Computed values

crystal	space group	functional	bulk modulus [GPa]
N5Ti4	I4/m, #87	DFT (r2SCAN)	237